{"formula": "KNa4I5", "sg": "I4/mmm", "case": "(100) surface, 9.3 Å film", "xc": "PBEsol", "electron affinity [eV]": 2.28}
{"formula": "orthorhombic MnFePd2Ni4", "sg": "Pmm2, no. 25", "case": "neutral Pd-on-Fe antisite defect, 32-atom cell, from the pure elements", "xc": "r²SCAN", "formation energy [eV]": 0.80}
{"formula": "InSbTe3", "sg": "P2/m", "case": "sheet, 2 layers", "xc": "rev-vdW-DF2", "work function [eV]": 5.28}
{"formula": "orthorhombic CaMgS2", "sg": "Cmcm, no. 63", "xc": "PBEsol", "remark": "doubtful", "hole mass (harmonic mean over directions) [m_e]": 0.499}
{"formula": "orthorhombic VHf3NbC5", "sg": "Imm2, no. 44", "xc": "PBEsol", "volume [Å³/atom]": 11.3}
{"formula": "TaFe3", "sg": "Pm-3m", "xc": "PBEsol", "net magnetic moment [μB/atom]": 0.72}
{"formula": "tetragonal CdSnZn2Te4", "sg": "I-4, no. 82", "xc": "HSE06", "calculated smallest direct gap [eV]": 1.849, "hole mass (harmonic mean over directions) [m_e]": 0.477}
{"formula": "SrZn2Sn2", "sg": "P21/m", "xc": "HSE06", "remark": "doubtful: it includes the strain energy of another functional's geometry", "formation energy [eV/atom]": -0.38}
{"formula": "Mo2SSe2Te", "case": "P on the Se site (site 2 of 2) in a sheet, 1 in 12", "xc": "HSE06", "remark": "doubtful", "ionization energy [eV]": 5.26}
{"formula": "trigonal SrCaGe", "sg": "P31m, no. 157", "case": "Zr on the Sr site, 1 in 9", "xc": "r²SCAN", "net spin moment of the cell [μB]": 2, "largest spin moment on one atom [μB]": 0.950}
{"formula": "Sn4S6SeTe", "sg": "Cm", "case": "Ga substituting for Sn (next to 5 S and 1 Te), 1 in 8", "xc": "PBEsol+D3(BJ)", "remark": "doubtful: it includes the strain energy of another functional's geometry", "substitution energy [eV]": 0.45}
{"formula": "BaNiF6", "sg": "R-3m", "case": "(11-20) surface, 7.3 Å film", "xc": "r2SCAN+rVV10", "electron affinity [eV]": 6.89}